First-principles data

Compound	Space group	Case	Theory	Result
CaYZn4	Immm	start: PBEsol	G0W0 from PBEsol	lifetime of electrons at 2 eV by G0W0 from PBEsol 4.2 fs; inelastic mean free path of electrons at 2 eV by G0W0 from PBEsol 2.0 nm; lifetime of holes at 2 eV by G0W0 from PBEsol 2.6 fs; inelastic mean free path of holes at 2 eV by G0W0 from PBEsol 2.0 nm; inelastic mean free path of electrons at 5 eV by G0W0 from PBEsol 0.8 nm
Fe3S	I-4	-	G0W0 from PBEsol	lifetime of electrons at 2 eV by G0W0 from PBEsol 2.2 fs; inelastic mean free path of electrons at 2 eV by G0W0 from PBEsol 0.3 nm; inelastic mean free path of electrons at 5 eV by G0W0 from PBEsol 0.4 nm; lifetime of holes at 2 eV by G0W0 from PBEsol 2.7 fs; inelastic mean free path of holes at 2 eV by G0W0 from PBEsol 0.2 nm; ratio of majority to minority electrons' paths at 2 eV by G0W0 from PBEsol 12.5
Hf4Os5Al	P4/mmm	start: PBEsol	G0W0 from PBEsol	lifetime of electrons at 2 eV by G0W0 from PBEsol 20.1 fs; inelastic mean free path of electrons at 2 eV by G0W0 from PBEsol 8.4 nm; lifetime of holes at 2 eV by G0W0 from PBEsol 10.0 fs; inelastic mean free path of holes at 2 eV by G0W0 from PBEsol 3.2 nm; inelastic mean free path of electrons at 5 eV by G0W0 from PBEsol 1.5 nm
In3Te2	R-3m	start: PBEsol	G0W0 from PBEsol	lifetime of electrons at 2 eV by G0W0 from PBEsol 10.3 fs; inelastic mean free path of electrons at 2 eV by G0W0 from PBEsol 9.6 nm; lifetime of holes at 2 eV by G0W0 from PBEsol 8.8 fs; inelastic mean free path of holes at 2 eV by G0W0 from PBEsol 5.5 nm; inelastic mean free path of electrons at 5 eV by G0W0 from PBEsol 2.1 nm
LiNiSn2	R3m	start: PBEsol	G0W0 from PBEsol	lifetime of electrons at 2 eV by G0W0 from PBEsol 10.4 fs; inelastic mean free path of electrons at 2 eV by G0W0 from PBEsol 6.9 nm; lifetime of holes at 2 eV by G0W0 from PBEsol 6.1 fs; inelastic mean free path of holes at 2 eV by G0W0 from PBEsol 0.9 nm; inelastic mean free path of electrons at 5 eV by G0W0 from PBEsol 1.8 nm
ScNi	Pm-3m	start: PBEsol	G0W0 from PBEsol	lifetime of electrons at 2 eV by G0W0 from PBEsol 6.2 fs; inelastic mean free path of electrons at 2 eV by G0W0 from PBEsol 1.8 nm; lifetime of holes at 2 eV by G0W0 from PBEsol 4.2 fs; inelastic mean free path of holes at 2 eV by G0W0 from PBEsol 0.6 nm; inelastic mean free path of electrons at 5 eV by G0W0 from PBEsol 0.4 nm
CrRu3	P63/mmc	start: PBEsol	G0W0 from PBEsol	lifetime of electrons at 2 eV by G0W0 from PBEsol 4.8 fs; inelastic mean free path of electrons at 2 eV by G0W0 from PBEsol 1.5 nm; lifetime of holes at 2 eV by G0W0 from PBEsol 5.4 fs; inelastic mean free path of holes at 2 eV by G0W0 from PBEsol 1.4 nm; inelastic mean free path of electrons at 5 eV by G0W0 from PBEsol 1.5 nm
β-nickel monoaluminide	-	start: PBEsol	G0W0 from PBEsol	lifetime of electrons at 2 eV by G0W0 from PBEsol 9.5 fs; inelastic mean free path of electrons at 2 eV by G0W0 from PBEsol 6.5 nm; lifetime of holes at 2 eV by G0W0 from PBEsol 4.9 fs; inelastic mean free path of holes at 2 eV by G0W0 from PBEsol 0.86 nm; inelastic mean free path of electrons at 5 eV by G0W0 from PBEsol 3.2 nm
Co3Al	Fm-3m	-	G0W0 from PBEsol	lifetime of electrons at 2 eV by G0W0 from PBEsol 2.7 fs; inelastic mean free path of electrons at 2 eV by G0W0 from PBEsol 2.7 nm; inelastic mean free path of electrons at 5 eV by G0W0 from PBEsol 1.0 nm; lifetime of holes at 2 eV by G0W0 from PBEsol 2.4 fs; inelastic mean free path of holes at 2 eV by G0W0 from PBEsol 0.3 nm; ratio of majority to minority electrons' paths at 2 eV by G0W0 from PBEsol 4.3